Task: estimate the PET-OMAD-S (machine-learned potential) result for IrPTe (No. 198).
Answer: shear modulus (Hill average) 97.40 GPa, Young's modulus (Hill average) 243.0 GPa, elastic constant C11 321.2 GPa, elastic constant C12 79.63 GPa, elastic constant C44 84.32 GPa and Poisson's ratio (Hill average) 0.247

Q: What does PBEsol give for ZrNiZn3 (P21/m)?
A: The bulk modulus is 126 GPa.

Q: What does r²SCAN+D3(BJ) give for the (11-20) surface plane of MgBeZnTe3 (No. 156) (t_film = 4.2 Å) (remark: doubtful: it includes the strain energy of another functional's geometry)?
A: The surface energy is 0.36 J/m2.

Task: estimate the HSE06 result for the (001) surface of V2W5 (C2/m) (20.6 Å film).
Answer: work function 3.87 eV

Task: estimate the PBEsol result for the neutral point defect v_Al (next to 6 Al, 4 Pt and 4 Ru) in RuRhPt2Al4 (No. 99) (simulation box of 32 atoms).
Answer: density of states within about 0.4 eV of the Fermi level 0.361 states/eV per atom

Q: What does optB86b-vdW give for the (001) surface plane of Ti2Rh (No. 139) (t_film = 19.4 Å)?
A: The work function is 4.25 eV.

Q: What does PBEsol give for the (11-20) surface plane of CdInPSe (No. 160) (t_film = 6.3 Å)?
A: The electron affinity is 4.27 eV.

Q: What does PBEsol give for the point defect Mn_Ta in TaAl2 (No. 62) (1/8 substitution)?
A: The substitution energy is 0.62 eV.

Q: What does HSE12s give for the (100) surface plane of zircon-type gadolinium vanadate (t_film = 10.8 Å)?
A: The ionization energy is 8.58 eV.

Task: estimate the r²SCAN+D3(BJ) result for an ultrathin sheet of PtSnV2Se8 (No. 12) (number of layers: 2) (remark: doubtful: the cells may differ in a second way, such as a distortion that only some of them made, so their differences needn't come from the stated change).
Answer: net moment 0.17 μB/atom

Task: estimate the r2SCAN result for the point defect Bi_V in A15 V3Co (1/24 substitution) (remark: doubtful: the average over energy may be far from the value at the Fermi level itself, and can even change the other way).
Answer: density of states within about 0.4 eV of the Fermi level 0.954 states/eV per atom

Q: What does MS1 give for Cu substituting for Mn in YMnCrSi2 (I-4m2) (1 in 5) (remark: doubtful: it includes the strain energy of another functional's geometry)?
A: The substitution energy is 0.40 eV.

Task: estimate the PBEsol result for the (11-20) surface of rock-salt SnTe (Fm-3m) (8.9 Å film).
Answer: surface energy 0.32 J/m2

Task: estimate the HSE06 result for the neutral point defect In_As (site 2 of 4) in ordered In0.25Ga0.75As (No. 156) (simulation box of 32 atoms).
Answer: computed gap between filled and empty levels 0.000 eV

Q: What does LDA give for an ultrathin sheet of BiSbSeTe2 (No. 166) (number of layers: 3)?
A: The computed band gap is 0.31 eV.

Q: What does r2SCAN give for Ni12P5 (P-1)?
A: The lattice constant a is 5.033 Å, the lattice constant b is 6.536 Å and the lattice constant c is 6.536 Å.

Q: What does SevenNet-l3i5 (machine-learned potential) give for GdO2 (No. 12)?
A: The energy of formation is -2.89 eV/atom.

Q: What does PET-OMat-S (machine-learned potential) give for the point defect Bi_As in CuCoAs (No. 129) (1/8 substitution)?
A: The substitution energy is 1.46 eV.

Task: estimate the HSE06 result for B4P3As (No. 121).
Answer: hole mass (harmonic mean over directions) 0.265 m_e

Task: estimate the PET-OMat-S (machine-learned potential) result for Ca2LaAu2 (No. 127).
Answer: elastic constant C44 22.54 GPa, Poisson's ratio (Hill average) 0.345, longitudinal speed of sound in a polycrystal 2.975 km/s, transverse speed of sound in a polycrystal 1.448 km/s and elastic Debye temperature 158.6 K

Q: What does HSE06 give for the (311) surface plane of gamma′-trinickel aluminide (t_film = 5.3 Å)?
A: The net moment is 0.43 μB/atom.

Task: estimate the HSE06 result for a (110) slab of HfAgCuIn (ca. 14 Å thick, outermost silver exchanged for lithium) (remark: doubtful).
Answer: density of states within about 0.2 eV of the Fermi level 0.351 states/eV per atom

Q: What does r²SCAN+rVV10 give for the neutral point defect He_i in r-boron nitride (50-site supercell, μ_B at the B-rich limit)?
A: The defect formation energy is 1.12 eV.

Task: estimate the PBEsol result for the (100) surface plane of CeRh2Sn2 (No. 129) (t_film = 8.8 Å).
Answer: density of states within about 0.2 eV of the Fermi level 1.438 states/eV per atom, spin polarisation near the Fermi level 19.27 % and largest spin moment on one atom 0.185 μB